[r2SCAN+SOC] Sc₂Pd₈Te in P4/mmm, Y replacing Sc (Y_Sc), 1 out of 6: DOS near EF (about ±0.4 eV) = 0.294 states/eV per atom
[GGA-PBEsol] ZrVSe₄ in P2₁, neutral vanadium vacancy (Vac_V), 24-site supercell: DOS near EF (about ±0.4 eV) = 0.470 states/eV per atom, spin polarization near the Fermi level = 10.66 %, total spin magnetic moment of the cell = 0.683 μB, maximum atom-resolved spin moment = 0.862 μB